Cs2LiAl3F12 [R-3m] was studied in DFT-PBE, where its formation energy per atom equals -3.36 eV atom⁻¹.